- amorphous 2:1:3 indium-gallium-zinc oxide, Zn atom (bonded to 4 O; 2.34 Å from the defect) at interstitial H (charge +1; as a hydroxyl; nearest metals Zn at 2.3 Å, Ga at 2.5 Å, Ga at 2.6 Å, In at 2.6 Å and In at 2.9 Å): r2SCAN (remark: not checked against measurements; a learned potential made the glass; without the cell's charged background, about 0.2 eV higher per unit of positive charge; with the core hole its sign may differ) initial-state ΔBE(Zn 1s) vs. the Zn mean in the defect-free film 0.30 eV, initial-state Zn 1s core-level binding energy shift relative to the same atom in the defect-free structure 0.29 eV
- 4H-carborundum (space group #186), silicon-on-carbon antisite paired with a fluorine interstitial defect (Si_C–F_i), at the h site of C, total magnetic moment 0 μ_B for q = +1 and 1 μ_B for q = 0, metastable configuration for q = +1: r2SCAN (remark: one charge is never the lowest (negative U); the carrier changes its orbital on the way; one vibration describes it poorly; from an extrapolated curve; such barriers missed their lab check, and real ones can be far lower) electron capture barrier Eb (classical, CCD, initial charge state q = +1) 0.13 eV, Marcus-theory energy barrier to electron capture, initial charge +1 0.03 eV, hole capture barrier from Marcus theory (initial charge state 0) 0.01 eV
- clean GaN(10-10), reaction PH3(g) → PH2* + H* (dissociative adsorption; PH2 goes to the Ga atom and H to the N atom) at two bonded surface atoms (bare Ga and bare N), 1.32 nm² cell: transition-state theory on r²SCAN+rVV10 (remark: this method missed its lab check on barriers) decadic logarithm of the rate per available site in 1/s, from the gas phase over the barrier, at 1 Torr and 700 °C 3.6, decadic logarithm of the rate per available site in 1/s, from the gas phase over the barrier, at 1 Torr and 900 °C 3.6, decadic logarithm of the rate per available site in 1/s, from the gas phase over the barrier, at 1 Torr and 1100 °C 3.6, log10 of the rate constant in s⁻¹ from the adsorbed state at 700 °C 9.2, log10 of the rate constant in s⁻¹ from the adsorbed state at 900 °C 9.9, log10 of the rate constant in s⁻¹ from the adsorbed state at 1100 °C 10.4
- SiH3CH3* scission to SiH2CH3* + H* over Ni-terminated δ-phase Ni2Si (100) (lattice axes b < a < c) carrying 2.9 preadsorbed PF3 per nm², cell cross-section 1.05 nm^2: r²SCAN+rVV10//rev-vdW-DF2 (remark: not checked against measurements; it may split as it lands; the layer rearranges into a higher form than its reference, and a lower one may exist) reaction energy E_rxn, non-interacting separate adsorbates -0.57 eV
- the aqueous cleavage of the In-O bond of In(OH)2(H2O)-OIn(OH)2(H2O) (a cluster model of In2O3) by F⁻, 3 further explicit waters, etchant at 1 mol/L, a path on which the metal first binds the new group: ωB97M-V/SMD//B3LYP-D4 (remark: this method missed its lab check; the metal has fewer neighbors than in many solids, so may react far more easily than its film; the metal may hold too few waters; ωB97M-V's barriers on metals are below measured ones; forms with a further bridge, which can be much lower, were left out) maximum Gibbs energy rise from the reactants or any minimum to a later transition state at 25 °C 38.3 kJ mol⁻¹, log10 of the Eyring rate constant per bond (s⁻¹) at 25 °C and 1 M etchant 6.1
- bare α-Al2O3(0001), surface Al atom (bonded to 3 O, and to Cl of the adsorbate; 0.4 Å above the adsorbate-free surface's top heavy atom) beside the adsorbed product of the step BCl3 → BCl2* + Cl*, coverage 0.73 per nm²: HSE06 ΔSCF on r²SCAN+rVV10 geometries (remark: its lab check passed, but had no case like this; its calibration, in a metal, may not carry over; the product may have lower forms) Al 2p3/2 core ionization energy (relative to the vacuum level of the surface with no adsorbate, calibrated using one experimental peak) 79.96 eV
- beta-trisilicon tetranitride (space group #176), iridium atom occupying a silicon lattice site (IrSi), charge -2, spin 1/2, about C1 symmetry, nucleus: Ir with 5 N at 2.01 to 2.43 Å, part of the defect and with the most spin: PBEsol on HSE06 geometries (remark: transition-metal guests' couplings missed their lab check; the ground state is unsure; the orbital term is left out, and may be large; the isotropic part lacks core polarization) anisotropic ¹⁹³Ir hyperfine constant b (A∥ = a + 2b) 24.9 MHz
- pristine (10-10) face of AlN, ordered monolayer of the phosphonic acid C18H39O3P (R-PO(OH)2 → RPO3H* + H*, R = octadecyl, H* on a surface anion), 3.24 molecules per square nanometre, with 1 in the computational cell: r²SCAN+rVV10 on rev-vdW-DF2 geometries (remark: not checked against measurements; protons moved, so the layer isn't quite the equation's product) per-molecule reaction energy ΔEr (from the uncoated surface and gaseous reactant, ΔEr < 0 favorable) -8.26 eV
- tetragonal lead titanium oxide, carbon atom occupying an oxygen lattice site (CO), Wyckoff position 2c, 2-fold coordinated by Ti, mean distance 1.97 Å, elemental reservoirs: r²SCAN with HSE06 band edges (remark: not checked against measurements) formation energy with the Fermi level at midgap 6.66 eV, thermodynamically stable charge state at EF = E_VBM + Eg/2 4 e
- Ti(N(CH3)2)2Cl2 adsorbed on Si-terminated C54-TiSi2(111) precovered with 8.8 Cl per nm², cell cross-section 1.36 nm^2: r²SCAN+rVV10//rev-vdW-DF2 (remark: the same calculation in rev-vdW-DF2 missed its lab check on clean surfaces; the surface itself rearranges; the layer rearranges into a lower form than its reference; the search may have missed a lower arrangement of the layer; may include a further rebuilding of the surface; it binds differently on the clean surface) shift in adsorption energy vs. the clean surface (positive if weaker) 1.23 eV
- gaseous Ni(PF3)2, name: bis(trifluorophosphine)nickel: G0W0@ωB97X-D3(BJ)//ωB97X-D3(BJ) (remark: not checked against measurements) binding energy of occupied level 7, counted from the highest, with levels of like energy grouped 15.8 eV, binding energy of occupied level 8, counted from the highest, with levels of like energy grouped 16.2 eV, binding energy of occupied level 9, counted from the highest, with levels of like energy grouped 17.4 eV, binding energy of occupied level 10, counted from the highest, with levels of like energy grouped 18.6 eV, binding energy of occupied level 11, counted from the highest, with levels of like energy grouped 19.4 eV, binding energy of occupied level 12, counted from the highest, with levels of like energy grouped 22.5 eV
- CO adsorbed on bare Ru(10-10), coverage 1.09 per nm², intact: vdW-DF2 (remark: the same calculation in r2SCAN+rVV10 missed its lab check) E_slab+ads − E_slab − E_ads,free -1.69 eV
- La-doped polar orthorhombic HfO2 (Pca2₁) with La on 6.25% of cation sites and charge-compensating vacancies on 1.56% of O sites, coherent with the (111) plane of the polar phase at +2% biaxial strain, in its own most stable orientation, one SQS supercell (Hf30La2O63): HSE06 on r²SCAN+rVV10 geometries (remark: not checked against measurements) calculated band gap Eg (counting any defect levels) 5.10 eV
- aqueous cleavage of the Ge-Ge bond of Ge(OH)-Ge at a corner of a ten-atom cage cut from germanium and capped with H, as on a (111) face (a cluster model of germanium) by water, pure water, 3 explicit water molecules added, via the associative pathway: LC-ωPBE-D3(BJ)/SMD//B3LYP-D4 (remark: this method missed its lab check; the change with temperature is unreliable; ωB97M-V's barriers for Ge and SiGe are far above those from measured etch rates) log10 of the Eyring rate constant per bond (s⁻¹) in pure water at 80 °C -12.0, log10 of the Eyring rate constant per bond (s⁻¹) in pure water at 160 °C -9.0
- fluorinated (001)-oriented m-HfO2 slab with 7.6 bridge-bonded F atoms per nm², surface Hf atom (bonded to 4 O and 2 F, and to F of the adsorbate; 1.1 Å below the adsorbate-free surface's top heavy atom) beside intact adsorbed CF4, adsorbed at an areal density of 0.95/nm²: PBEsol ΔSCF on r²SCAN+rVV10 geometries (remark: its lab check passed, but had no case like this; one of several forms of this termination; the surface is metastable, as it has a lower form; less sure for a transition metal in a compound) Hf 4f7/2 relative binding energy (substrate line set to zero) 0.23 eV
- substrate-free ZrO2 film with a thickness of 6 cation layers, cut parallel to the (111) plane of the polar Pca21 crystal, polar axis c, with 1 × (OH⁻ added on the positive face and H⁺ added on the negative face), doped with 1 Ge for Zr per 46 Å² cell, dopants in the outermost cation layer at the polarization's positive face: one-shot HSE06 on r²SCAN+rVV10 orbitals and geometries (remark: the same calculation in r2SCAN+rVV10 missed its lab check) Ge dopant segregation energy referenced to the mid-film position, negative for favorable segregation -0.642 eV per Ge